{"compound": "2H-tungsten diselenide", "space_group": "#194", "system": "N_Se-Nb_W associate, 2H polytype, lattice fixed to experiment, defect charge -1, point group Cs", "method": "RPBE", "⟨d(N–W)⟩ over 2 W neighbors of the defect N [angstrom]": 2.007}